Formula  Space group  System  Method  Remark  Result
orthorhombic Ni-Cu-Ag-In compound Ni2CuAgIn2  Amm2, no. 38  -  DFT-PBEsol  -  density of states within about 0.2 eV of the Fermi level 0.468 states/eV per atom
trigonal Mo2IrO6 (molybdenum iridium oxide)  P-3m1, no. 164  external pressure of 5 GPa  r2SCAN+SOC  not the ground state  density of states within about 0.2 eV of the Fermi level 0.185 states/eV per atom; largest spin moment on one atom 1.769 μB; largest orbital moment on one atom, in size 0.056 μB